{"compound": "HZO", "space_group": "No. 7", "system": "Y-vacancy pair (Y_{Zr}–Vac_{O}), O site, 1 Hf + 2 Zr neighbours at a mean 2.11 Å, net moment 0 μB at charge -1 and 1 μB at charge -2, metastable form at charge -1", "method": "hybrid DFT (HSE06)", "remark": "one charge is never the lowest (negative U); the pair isn't bound at some charges; the host also self-traps holes; such values missed their lab check", "FWHM at 0 K of the luminescence from hole capture by a centre of charge -2 [eV]": 0.49}
{"compound": "3C-silicon carbide", "system": "Zn substituting for Si (Zn_{Si}), M_tot = 2 μ_B at q = 0, M_tot = 1 μ_B at q = -1", "method": "hybrid DFT (HSE06)", "remark": "such values missed their lab check", "FWHM at 0 K of the luminescence from hole capture by a centre of charge -1 [eV]": 0.32}